DFT results

HSE06 on r2SCAN geometries run on gallium(III) arsenide (#216), Ga on the As sublattice at the Ga-terminated core of the 60° perfect dislocation, Burgers vector 1/2⟨110⟩, line along ⟨110⟩, glide plane (111), core structure: glide set, with a 5/7 ring and a single period, one defect per 16.0 Å of line (remark: the same calculation in r2SCAN missed its lab check in Si; includes the potential of a charged line, which depends on the cell) finished: binding energy to the dislocation (positive = attractive) at a Fermi level 0.17 eV above the VBM = 1.35 eV, binding energy to the dislocation (positive = attractive) at a Fermi level 1.08 eV above the VBM = 1.24 eV
HSE06 run on diamond (carbon), Mg–Sn defect pair (Mg_C–Sn_C), charge +2, spin 1, about C3v symmetry, nucleus: C with 3 C at 1.49 to 1.62 Å, 1 Mg at 1.87 Å and 1 Sn at 2.29 Å, 3.1 Å from the atom with the most spin, mean of 3 alike (remark: probably depends on the cell's size) finished: carbon-13 contact hyperfine coupling = 21.0 MHz, ¹³C anisotropic hyperfine parameter b (A∥ = a + 2b) = 10.1 MHz, net unpaired spin inside the atomic Voronoi polyhedron = 0.164 electrons, s-orbital spin population in the atom's PAW sphere = 0.009 electrons, atomic p spin population ρ_p (PAW sphere) = 0.110 electrons
r2SCAN+rVV10//rev-vdW-DF2 run on the reaction CH3C(CH)O* → CH3C(C)O* + H* on Pt(111) (remark: the same calculation in rev-vdW-DF2 missed its lab check) finished: transition-state energy relative to the adsorbed reactant = 0.76 eV
r2SCAN+rVV10 run on bare (010) surface of β-Ga2O3, band of the symmetric Mo-O stretch of O bonded to Ga and Mo (mixed with the Ga-O stretch of O bonded to Ga and Mo; one mode per cell) at the reacting site after the step MoO2Cl2 → MoO2Cl* + Cl*, 1.4 nm² cell (remark: such values missed their lab check in r2SCAN+rVV10; other bonds also changed, which the equation doesn't show; the product may have lower forms) finished: ν̃_harm = 872 1/cm
r2SCAN+rVV10 run on V_O near the interfaces of SiO2 on polar-terminated GaN, 6.1 Å into the amorphous SiO2 from interface 1, the Ga face, (0001), of GaN against SiO2, total charge 0, reaction: Si-Si + a free H atom → Si• + H-Si, or a bridge of H (remark: one path at one site in one model; not checked against measurements) finished: E_final (ref. neutral site + isolated H atom) = -2.08 eV
r²SCAN run on HfZrO4 (Pc), N on O's site next to Sc on Hf's site, polar orthorhombic phase, Hf and Zr in alternate (001) planes, charge +3, at a 3-fold site of O, C1 symmetry finished: average distance between the defect N atom and 2 neighboring O atoms = 1.360 Å, net spin magnetic moment = 1 μB
r2SCAN on HSE06 geometries run on rutile (titania), Al–F defect pair (Al_Ti–F_O), charge +1, spin 1/2, about C1 symmetry, nucleus: O with 3 Ti at 1.90 to 2.01 Å, 2.79 Å from the atom with the most spin, mean of 2 alike (remark: in a test radical the isotropic part was over 25% off the all-electron value) finished: ¹⁷O A_iso = -5.75 MHz, A_dip(¹⁷O) (A∥ = A_iso + 2A_dip) = -4.71 MHz
r²SCAN run on amorphous oxide of In and Ga in the atomic ratio 1:5, Ga atom (bonded to 4 O; 3.82 Å from the defect) at an O vacancy holding one H (charge +1; as H on metal; the missing O was bonded to 3 Ga; nearest metals Ga at 1.7 Å, Ga at 2.1 Å, Ga at 2.2 Å, Ga at 3.4 Å and Ga at 3.6 Å) (remark: such values missed their lab check; a learned potential made the glass; the structure isn't a minimum in HSE06) finished: C_Q(⁷¹Ga) = 25.1 MHz, EFG tensor asymmetry = 0.76
ωB97M-V//r2SCAN+rVV10 run on fluorinated monoclinic HfO2(-111), with 18.3 F per nm², ligand transfer F* + B(OCH3)3 → OCH3* + BF(OCH3)2, which hands OCH3 to a top Hf atom (originally bonded to 5 F and 3 O), 1.31 nm² cell (remark: r2SCAN+rVV10 missed its lab check on barriers; a higher saddle may lie on the way; other bonds change too; the barrier may be largely the molecule's release from another site; the starting site has a lower form; the surface is metastable, as it has a lower form) finished: reverse activation barrier relative to the adsorbed products = 0.60 eV
r2SCAN molecular dynamics run on antimony tritelluride, knocked-on antimony atom, tetradymite structure, bonded to 6 Te, 140-atom cell at 0 K, at r2SCAN+rVV10's lattice, kicked about 3° off the line of one of its bonds, away from that neighbour, 3° from pointing at a bonded neighbour, 127° from the c axis, on a line that passes 0.2 Å from the Te atom 3.2 Å ahead, one trajectory after a recoil of 22.6 eV finished: ΔE_pot at 864.93 fs (relative to the pristine crystal) = 7.59 eV
rev-vdW-DF2 run on (EtCp)2Ru adsorbed on clean Ru(0001), coverage 0.99 per nm², reacted: its Ru on 3 Ru, 4 of its C on 1 Ru, 1 of its H on 1 Ru, rearranged, and in the adsorbate 4 Ru-C and 1 C-H bonds opened and 1 Ru-H bond formed (remark: the same calculation in r2SCAN+rVV10 missed its lab check; other products may be lower) finished: reactive adsorption energy from the gas (negative if exothermic) = -3.51 eV
DD-RSH-CAM run on HfSiO4 (I41/amd), interstitial Pd (remark: a lower state may be missing; less sure for a partly filled d or f shell; this method missed its lab check) finished: (0/+1) level relative to the valence band maximum = 4.89 eV, (0/+1) level's depth below the conduction band minimum = 4.01 eV, (-2/0) level relative to the valence band maximum = 6.89 eV, (-2/0) level's depth below the conduction band minimum = 2.01 eV
r2SCAN ΔSCF run on amorphous oxide of In and Zn in the atomic ratio 2:1, In atom (neighbours O at 2.09, 2.12, 2.15, 2.21 and 2.28 Å; nearest metal Zn at 3.25 Å; 2.61 Å from the defect) at interstitial H (charge +1; as a hydroxyl; nearest metals In at 2.6 Å, In at 2.6 Å, In at 2.6 Å, In at 2.7 Å and Zn at 2.8 Å) (remark: not checked against measurements; a learned potential made the glass; includes a lasting rearrangement of the glass; without the cell's charged background, about 0.2 eV higher per unit of positive charge) finished: In 3d core-level binding energy shift relative to the In average in the defect-free film = 0.61 eV
ωB97X-D3(BJ) run on bound product complex of Co(acac)2 reacting with BCl3 in the gas phase to Co(acac)Cl and BCl2OC(CH3)(CHC(CH3)(O)), quartet; acac: acetylacetonate finished: Co-O bond length (bond that breaks during the reaction) = 3.01 Å, Mayer bond order of the Co–O bond broken in the reaction = 0.00, B-Cl bond length (bond that breaks during the reaction) = 3.80 Å, Mayer bond order of the B–Cl bond broken in the reaction = 0.03, Co-Cl bond distance (bond that forms during the reaction) = 2.22 Å, Mayer bond index of the Co-Cl bond that the reaction creates = 0.77
HSE06-D3//r2SCAN+rVV10 run on W(CO)6/Si(110):H, with each top-layer Si bonded to a single H, coverage 0.80 per nm², intact (remark: not checked against measurements) finished: adsorbate binding energy E_b (more negative = stronger binding) = -0.44 eV
LAK on r2SCAN geometries run on amorphous oxide of In and Zn in the atomic ratio 1:5, In atom (with a share of the trapped electrons; neighbours O at 2.15, 2.20, 2.22 and 2.28 Å; nearest metal Zn at 2.74 Å; 2.74 Å from the defect) at an O vacancy holding one H (charge -1; as H on metal; the missing O was bonded to 1 In and 3 Zn; nearest metals Zn at 1.8 Å, Zn at 2.0 Å, Zn at 2.2 Å, In at 2.7 Å and Zn at 3.0 Å) (remark: such values missed their lab check, which had only other elements; a learned potential made the glass; it may ionize in a larger cell; metals trap two of the electrons, and in HSE06 such forms are almost never as stable as charge +1; includes a lasting rearrangement of the glass) finished: ¹¹⁵In NQCC (C_Q) = 132 MHz, EFG tensor asymmetry = 0.83